Calculated properties

| crystal | space group | theory | remark | ΔE_f [eV/atom] |
|---|---|---|---|---|
| ScHf₂N₂ | Immm | r²SCAN-L | doubtful: it includes the strain energy of another functional's geometry | -1.57 |
| RhIn₂ | Cmc2₁ | WC | doubtful: it includes the strain energy of another functional's geometry | -0.29 |
| Nb₂MnVPt₄ | Cmmm | AM05 | doubtful: it includes the strain energy of another functional's geometry | -0.54 |
| SrMgTiPt2 | I-4m2 | DFT (r2SCAN) | - | -0.82 |
| FeAuNi | I4mm | DFT (r2SCAN) | - | 0.06 |
| BaWS₄ | I4₁/a | AM05 | doubtful: it includes the strain energy of another functional's geometry | -0.93 |
| ordered Cs₀.₅Rb₀.₅H | R3m | DFT (r2SCAN) | - | -0.25 |
| AuSbS₂ | Pnma | r²SCAN+D3(BJ)-ATM | - | -0.14 |
| BaCaAuAs | F4̄3m | SevenNet-l3i5 (machine-learned potential) | - | -0.93 |
| ZrWS₃Te | P3m1 | DFT-LDA | - | -0.88 |
| TeS2 | P-3m1 | RPA@r²SCAN | - | 0.05 |
| Co₂AgGa₂ | P3̄m1 | RPA@PBEsol | doubtful: it includes the strain energy of another functional's geometry | 0.13 |
| ordered Si₀.₃Ge₀.₇ | R3m | hybrid DFT (HSE06) | - | 0.02 |
| NaAlS2 | I-42d | DFT (r2SCAN) | - | -1.44 |
| Cd₂HgMgS₄ | R3m | DFT (r2SCAN) | - | -0.85 |
| Sc₃CoAl₃Ge₂ | P6̄2m | DFT (PBEsol) | - | -0.79 |